## Fe$_4$Ni$_2$Pt [R$\bar{3}$m]
AM05 results
density of states within about 0.2 eV of the Fermi energy: 1.188 states/eV per atom
spin polarization around the Fermi energy: -74.83 %
largest atomic spin magnetic moment: 2.813 μB

## Se$_4$SnW [P2/m]
LDA (VWN) results
density of states within about 0.2 eV of the Fermi energy: 0.399 states/eV per atom

## ε-Cu$_3$Sn [Pmmn], +1.2% biaxial strain parallel to (001)
DFT-PBEsol results
density of states within about 0.2 eV of the Fermi energy: 0.263 states/eV per atom
strain energy E$_s$: 1.752 meV/atom
average in-plane stress (tensile positive): 1.794 GPa

## CaCd$_2$ [Imma]
DFT (LDA) results
density of states within about 0.2 eV of the Fermi energy: 0.621 states/eV per atom

## S$_3$SeTaW, atomically thin sheet
r2SCAN+rVV10 results
density of states within about 0.2 eV of the Fermi energy: 0.443 states/eV per atom

## MoSiC2 [P-4m2]
LAK results
density of states within about 0.2 eV of the Fermi energy: 0.725 states/eV per atom
mean Fermi velocity ⟨v$_F$⟩: 3.569 10⁵ m/s

## Ni3Ag4 [I4/mmm]
DFT (LDA) results
density of states within about 0.2 eV of the Fermi energy: 0.909 states/eV per atom
spin polarization around the Fermi energy: -40.19 %
largest atomic spin magnetic moment: 0.514 μB

## CuIr [R$\bar{3}$m]
optB88-vdW results
density of states within about 0.2 eV of the Fermi energy: 1.110 states/eV per atom
mean Fermi velocity ⟨v$_F$⟩: 3.820 10⁵ m/s